DFT results

Task: estimate the BEEF-vdW (Quantum ESPRESSO) result for O2 on Co(0001), with oxygen at 1/2 ML.
Answer: O2 dissociation barrier 0.35 eV and O2 dissociative adsorption energy -1.88 eV

Q: What does PET-MAD (a learned potential) give for the Cl-doped Ir Σ11(113) grain boundary (substitution at the loose site)?
A: The segregation energy per defect is -2.08 eV and the excess volume is 2.89 Å.